{"formula": "hydroxyl-terminated wurtzite ZnO(0001) with bridging OH at a surface density of 5.6 nm⁻²", "case": "surface Zn atom (bonded to 4 O, and to F of the adsorbate; 1.0 Å below the adsorbate-free surface's top heavy atom) beside reacted NF3 (split into NO (with O from the slab, on O) and 3 × F (on Zn)), adsorption density 0.92 nm⁻²", "xc": "r2SCAN+rVV10", "remark": "the slab has an unscreened polarization field; other products may be lower", "min. Zn-O bond distance [Å]": 2.07, "distance from Zn to its farthest bonded O neighbor [Å]": 2.17, "Zn(surface)-F(adsorbate) bond distance [Å]": 2.13}